{"formula": "Zr8OsRu", "sg": "P-1", "xc": "DFT-r2SCAN", "density of states within about 0.4 eV of the Fermi energy [states/eV per atom]": 1.015, "arithmetic mean of the Voigt and Reuss shear moduli [GPa]": 50.86, "E_VRH [GPa]": 132.8, "mixing energy relative to Zr4Ru and Zr4Os in the I4/m structure [meV per atom]": -0.923, "polycrystalline Poisson's ratio ν (Hill average)": 0.305, "longitudinal sound velocity vl (polycrystalline) [km s⁻¹]": 4.717}
{"formula": "InFeB2O6", "sg": "R-3", "case": "Al substituting for In, 1 in 4", "xc": "DFT-PBEsol", "remark": "not the ground state", "substitution energy [eV]": -2.87}
{"formula": "B4P2AsSb", "sg": "Cm", "case": "(010) facet, 6.7 Å film", "xc": "DFT-HSE06", "VBM depth below vacuum [eV]": 5.86}
{"formula": "Ba8Rh3Ag", "sg": "R-3m", "case": "neutral Ag on the Rh site, 24-atom cell", "xc": "r²SCAN+SOC", "density of states within about 0.4 eV of the Fermi energy [states/eV per atom]": 0.631}
{"formula": "LaGa2Si2", "sg": "P-3m1", "case": "(10-11) surface, 13.0 Å film", "xc": "DFT (LDA)", "electron work function [eV]": 3.95}
{"formula": "PbCdSn2Te4", "sg": "C2/m", "case": "(010) facet, 4.4 Å film", "xc": "DFT-HSE06", "computed Eg^dir [eV]": 1.492}
{"formula": "Ti5RuFe4", "sg": "P4/mmm", "xc": "DFT-r2SCAN", "elastic stiffness constant C33 [GPa]": 432.2, "elastic stiffness constant C44 [GPa]": 91.82, "polycrystalline Poisson's ratio ν (Hill average)": 0.267, "longitudinal sound velocity vl (polycrystalline) [km s⁻¹]": 7.134, "vt (polycrystal) [km s⁻¹]": 4.022, "Debye temperature (elastic) [K]": 565.7}
{"formula": "ScZn2Ge", "sg": "P4/mmm", "case": "neutral vacancy on the Ge sublattice, 32-atom cell", "xc": "DFT-HSE06", "density of states within about 0.4 eV of the Fermi energy [states/eV per atom]": 0.311}
{"formula": "MgLa2Ir4Si3", "sg": "C222", "case": "Ru substituting for Ir (site 2 of 3), 1 in 12", "xc": "DFT-r2SCAN", "density of states within about 0.4 eV of the Fermi energy [states/eV per atom]": 0.504}
{"formula": "Pt5Pd3", "sg": "P4/mmm", "case": "(110) facet, 9.8 Å film", "xc": "DFT-HSE06", "computed bandgap [eV]": 0.00}
{"formula": "Ge2SbTe4", "sg": "C2/m", "case": "(110) facet, 3.9 Å film", "xc": "DFT-HSE06", "density of states within about 0.2 eV of the Fermi energy [states/eV per atom]": 0.374}
{"formula": "RuZn4", "sg": "I4/m", "case": "Cd substituting for Zn, 1 in 20", "xc": "DFT-r2SCAN", "density of states within about 0.4 eV of the Fermi energy [states/eV per atom]": 0.341}